DFT results

compound	symmetry	system	theory	remark	result
Ni4PbO8	No. 2	(10-1) surface	r2SCAN	may be polar	surface energy 0.75 J/m2
InSbS4	No. 10	-	optB86b-vdW	-	density 4.41 g/cm³; energy above competing phases 92 meV/atom
CdI2-type PtO2	-	As_O defect	the study of a defect (r2SCAN+rVV10, against HSE06's band edges)	-	defect's formation energy in mid-gap, under the growth that favours it 4.49 eV
SrSCl	Immm	-	r2SCAN+rVV10	-	net magnetic moment 0.00 μB/atom
MgZnGe2P4	I-4	-	HSE06	-	net magnetic moment 0.00 μB/atom
HgCdSe2	P-4m2	(100) surface	band alignment in G0W0 (on r2SCAN's bands)	a learned potential puts a cut that couldn't be used 0.10 J/m² lower	ionisation energy by G0W0 at the most stable face 6.30 eV; electron affinity by G0W0 5.74 eV
GdTl3Br6	No. 5	-	r2SCAN+rVV10	the magnetic order is undecided	largest atomic moment 6.97 μB; magnetisation 0.21 T; lead of parallel spins over the best other order 0.0 meV per magnetic atom
Ti9C2N4	P-3c1	dilute Cu solute	r2SCAN	-	heat of solution of Cu 1.80 eV; heat of solution of Cu at saturation 1.83 eV; change of volume by one atom of Cu 11.5 Å³; excess of the heat at saturation over that from the element 0.02 eV
Ga3Co2Ho	No. 63	(100) surface	r2SCAN	-	adsorption energy of whole NH3 in r2SCAN -1.11 eV
AlCd2AgTe4	No. 121	-	r2SCAN	-	formation energy -0.50 eV/atom
TiO(SO4)	C2/c	(111) surface	r2SCAN	perhaps lowered by a distortion	surface energy 0.65 J/m2
triplite-type Co2PO4F	-	-	r2SCAN+U	-	net magnetic moment 0.00 μB/atom